First-principles data

* NH<sub>3</sub> adsorption on clean Ia-3 Y<sub>2</sub>O<sub>3</sub>(111), associative (non-dissociative) adsorption at 0.52 nm⁻²: r2SCAN+rVV10 shortest bond length between an N atom of the adsorbate and an Y atom of the surface 2.56 Å, min. d(H···O), H-bond with the adsorbed molecule's N-H as the donor 2.05 Å, largest-magnitude change in N-H bond length on adsorption (signed) 0.015 Å